First-principles data

According to HISS, a near-interface Si dangling bond with three C back-bonds at nitrided SiO$_{2}$ on polar-face 4H-SiC (0.7 Å into the 4H-SiC from interface 1, the Si face, (0001), of 4H-SiC against nitrided SiO2, total charge 0, reaction: Si-F + H2O → Si-OH + HF) (remark: one path at one site in one model; an end point may not be fully relaxed; not checked against measurements) has an energy of the transition state relative to the neutral passivated site alone and H2O in the gas of 1.77 eV and an energy of the final state relative to the neutral passivated site alone and H2O in the gas of 0.19 eV.

According to RPBE, a Si dangling bond (backed by two N and one O) near the interface of Si4O5N2 on Si(001) (1.9 Å into the amorphous Si4O5N2 from interface 1, total charge 0, reaction: Si-Cl + H2O → Si-OH + HCl) (remark: one path at one site in one model; more than one step, with one saddle converged; not checked against measurements) has an energy of the transition state relative to the neutral passivated site alone and H2O in the gas of 1.96 eV.